{"formula": "PbEu3S4", "sg": "Cmmm", "xc": "r2SCAN+rVV10", "formation energy [eV per atom]": -2.02}
{"formula": "ScIrTe", "sg": "F-43m", "xc": "HSE", "calculated least direct gap [eV]": 0.19}
{"formula": "TiSeI", "sg": "P21/m", "xc": "r2SCAN+rVV10", "largest atomic moment [μB]": 0.73, "magnetisation [T]": 0.00, "size of the spin polarisation at Fermi level [%]": 0.0}
{"formula": "Li2ZnAl2S5", "sg": "P21", "xc": "r2SCANh", "formation energy [eV per atom]": -1.39}
{"formula": "Ba2CeSbO6", "sg": "C2/m", "xc": "r²SCAN", "remark": "the magnetic order is undecided", "magnetic moment [μB per atom]": 0.10}
{"formula": "Pu2Pt3Ga", "sg": "R-3m", "xc": "GGA-PBE", "density [g/cm³]": 16.60, "energy above competing phases [meV/atom]": -9, "cohesive energy [eV/atom]": 5.16, "states at Fermi level [per eV per atom]": 2.46}
{"formula": "Ca2Pd2Al", "sg": "C2/c", "xc": "r²SCAN", "formation energy [eV per atom]": -0.79}
{"formula": "CrNbTcO6", "sg": "P42nm", "xc": "a test of r2SCAN+U's magnetic order (no splitting calculated)", "mean altermagnetic splitting in HSE06 [eV]": 0.000}
{"formula": "Na2C2", "sg": "I41/acd", "xc": "evGW0 from PBE", "least direct gap by evGW0 [eV]": 6.40}
{"formula": "CuNi4O5", "sg": "C2/m", "xc": "r2SCAN+rVV10", "volume [Å³ per atom]": 9.1}
{"formula": "tin(IV) selenide", "sg": "P-3m1", "xc": "GGA-PBE", "calculated least direct gap [eV]": 1.08, "experiment": "smallest direct gap 1.97 eV (CdI2 type, single crystal, 77 K, allowed direct transitions, optical absorption edge)"}
{"formula": "YCuTe2", "sg": "Pnma", "xc": "r²SCAN", "volume [Å³ per atom]": 28.4}